{"formula": "initially bare amorphous HfO2, then with 15.1 HF per nm² added", "case": "recoil ejection of HfF3 from the surface, kick along the outward normal to the group HfF3 as a whole, which has 3 Hf-F bonds to the surface and whose Hf lies 1.54 Å below the highest atom, 1.19 nm² cell at 0 K, one trajectory after a recoil of 14.88 eV, the departing fragment being the kicked atoms with any ligands that hung on them, less any that have broken away", "xc": "r2SCAN molecular dynamics", "remark": "may be off, as the trajectory didn't conserve energy well; a learned potential made the glass", "sphere-integrated spin magnetization of the escaping fragment at 131.8 fs [Bohr magnetons]": 0.00, "sphere-integrated spin magnetization of the escaping fragment at 154.3 fs [Bohr magnetons]": 0.00, "sphere-integrated spin magnetization of the escaping fragment at 178.3 fs [Bohr magnetons]": 0.00, "sphere-integrated spin magnetization of the escaping fragment at 200.8 fs [Bohr magnetons]": 0.00}